Task: estimate the RPBE//rev-vdW-DF2 result for Si2H6 on F-precovered Ru(0001) (11.8 F/nm²) (1.02 nm² cell) (remark: the same calculation in rev-vdW-DF2 missed its lab check on clean surfaces; it may split as it lands).
Answer: adsorption energy, with more negative values meaning stronger binding -0.19 eV

Q: What does r²SCAN+rVV10//rev-vdW-DF2 give for Al(C2H5)3/Al3Ti(110) (Al termination, CH3CH(CH3)O precoverage 2.9 nm⁻²) (1.4 nm² cell) (remark: the same calculation in rev-vdW-DF2 missed its lab check on clean surfaces; an adsorbed state may be short-lived)?
A: The adsorption energy, with more negative values meaning stronger binding is -1.03 eV.

Task: estimate the RPBE-D3//r²SCAN+rVV10 result for acetylacetone (enol) adsorbed on a free monolayer of MoSe2 (coverage 0.66 per nm², intact) (remark: not checked against measurements).
Answer: Ead (negative values indicate attraction to the surface) -0.56 eV

Task: estimate the r²SCAN+rVV10//rev-vdW-DF2 result for HCOOH on Cl-precovered Mo(321) (7.2 Cl/nm²) (1.11 nm² cell) (remark: the same calculation in rev-vdW-DF2 missed its lab check on clean surfaces; the layer rearranges into a higher form than its reference, and a lower one may exist).
Answer: adsorption energy, with more negative values meaning stronger binding -1.39 eV and E_ads − E_ads(clean surface), positive if weaker 0.66 eV

Q: What does RPBE//rev-vdW-DF2 give for H2O/Si-terminated TaSi2(10-12) with an O precoverage of 11.8 nm⁻² (1.53 nm² cell) (remark: the same calculation in rev-vdW-DF2 missed its lab check on clean surfaces; the surface itself rearranges; the layer rearranges into a lower form than its reference)?
A: The adsorption energy, with more negative values meaning stronger binding is -0.52 eV and the E_ads − E_ads(clean surface), positive if weaker is -0.46 eV.

Q: What does rev-vdW-DF2 give for SiH4 on the Si/Ti-terminated C54 TiSi2(131) surface (a < b < c setting) (remark: this method missed its lab check; some starts fell apart, so it may be short-lived)?
A: The adsorption energy, with more negative values meaning stronger binding is -1.11 eV.

Q: What does r²SCAN+rVV10 give for Ti(0001) with adsorbed SiH3(NiPr2) and no other surface species or termination layer (coverage 0.84 per nm², intact) (remark: this method missed its lab check; the slab's magnetism is unchecked; the slab's magnetism is probably much exaggerated; at best metastable, as a reacted form is lower in r2SCAN+rVV10)?
A: The Ead (negative values indicate attraction to the surface) is -0.60 eV.

Q: What does optB88-vdW//rev-vdW-DF2 give for HCN adsorbed on (111)-oriented, Al/Sc-terminated Al3Sc after prior adsorption of 12.1 N atoms per nm² (1.16 nm² cell) (remark: the same calculation in rev-vdW-DF2 missed its lab check on clean surfaces; the surface itself rearranges; the layer has a lower arrangement that the search missed; may include a further rebuilding of the surface)?
A: The adsorption energy, with more negative values meaning stronger binding is -3.28 eV and the E_ads − E_ads(clean surface), positive if weaker is -1.48 eV.

Task: estimate the HSE06-D3//r²SCAN+rVV10 result for N2 adsorbed on bare wurtzite ZnO(10-10) (coverage 0.75 per nm², intact).
Answer: Ead (negative values indicate attraction to the surface) -0.27 eV

Task: estimate the r²SCAN+rVV10 result for XeF2 on the bare GaN(10-10) surface (coverage 1.01 per nm², intact) (remark: not checked against measurements; at best metastable, as a reacted form is lower in r2SCAN+rVV10).
Answer: Ead (negative values indicate attraction to the surface) -1.06 eV

Q: What does r²SCAN+rVV10//rev-vdW-DF2 give for CH3C(CH2)NH2 on the Ni/Si-terminated NiSi(010) surface (b < a < c setting) (remark: the same calculation in rev-vdW-DF2 missed its lab check)?
A: The adsorption energy, with more negative values meaning stronger binding is -2.82 eV and the formation energy relative to CH4(g), NH3(g) and H2(g) is 0.82 eV.

Task: estimate the r²SCAN+rVV10 result for BCl3 adsorbed on a fluorinated α-Al2O3(0001) surface bearing 5.1 terminal F/nm² and 5.1 bridging F/nm² (coverage 0.73 per nm², intact) (remark: not checked against measurements; at best metastable, as a reacted form is lower in r2SCAN+rVV10).
Answer: Ead (negative values indicate attraction to the surface) -0.51 eV

Q: What does RPBE//rev-vdW-DF2 give for CH3* on Si-terminated tetragonal MoSi2(112) with Br* preadsorbed at 6.5 nm⁻² (1.24 nm² cell) (remark: the same calculation in rev-vdW-DF2 missed its lab check on clean surfaces; the surface itself rearranges; the layer rearranges into a higher form than its reference, and a lower one may exist; the layer has a lower arrangement that the search missed)?
A: The adsorption energy, with more negative values meaning stronger binding is -1.78 eV and the E_ads − E_ads(clean surface), positive if weaker is 0.70 eV.

Task: estimate the RPBE-D3//r²SCAN+rVV10 result for Zr(NEtMe)4 adsorbed on a free monolayer of WS2 (coverage 0.72 per nm², intact) (remark: not checked against measurements).
Answer: Ead (negative values indicate attraction to the surface) -1.01 eV

Q: What does optB88-vdW//rev-vdW-DF2 give for Co(EtCp)2 adsorbed on Co/Si-terminated CoSi2(110) (remark: the same calculation in rev-vdW-DF2 missed its lab check)?
A: The adsorption energy, with more negative values meaning stronger binding is -1.89 eV and the formation energy w.r.t. Co(s) + CH4(g) + H2(g) is 12.60 eV.

Q: What does optB88-vdW//rev-vdW-DF2 give for Cl adatom on Al-terminated Al3Ta(110) at an Al precoverage of 17.2 nm⁻² (1.4 nm² cell) (remark: the same calculation in rev-vdW-DF2 missed its lab check on clean surfaces)?
A: The adsorption energy, with more negative values meaning stronger binding is -3.73 eV and the E_ads − E_ads(clean surface), positive if weaker is 0.17 eV.